{"formula": "B segregated to the coincidence interface between W(001) and TiN(001)", "case": "interfacial solute density of one atom per 0.80 nm², 8:9 surface cells in coincidence at 45°, TiN side strained by -0.2% and -0.2%", "xc": "r2SCAN meta-GGA", "remark": "not checked against measurements; an idealized interface, with no sites tried inside the TiN", "fracture-surface segregation energy of an interstitial solute relative to bulk W, solute on the TiN side (negative if bound) [eV]": -0.73}
{"formula": "O at the bcc W Σ5 (210)[001] symmetric tilt GB", "case": "1 solute atom per 0.90 nm²", "xc": "r2SCAN meta-GGA", "remark": "not checked against measurements", "free-surface segregation energy, ΔE_seg^FS, relative to interstitial solute in bulk W, for the lowest-energy site on either fracture surface (negative = segregation favored) [eV]": -5.77}